{"compound": "CSL Σ3 asymmetric tilt grain boundary (557̄)/(1̄1̄3), common axis [11̄0], in fcc aluminum", "method": "r2SCAN", "remark": "a lower structure may exist", "radius of the largest interstitial hole, to the nearest nucleus [Å]": 2.16}
{"compound": "bare Si(001)-2×1 surface with one As atom buried just below the reaction site", "system": "reaction AsH3(g) → AsH2* + H* (dissociative adsorption) at the two atoms of one dimer (bare Si and bare Si), 2.36 nm² surface cell", "method": "RPBE//r²SCAN+rVV10", "remark": "r2SCAN+rVV10 missed its lab check on barriers; its electronic state is in doubt", "activation barrier from the adsorbed state [eV]": 0.59, "activation energy of the reverse reaction [eV]": 1.91}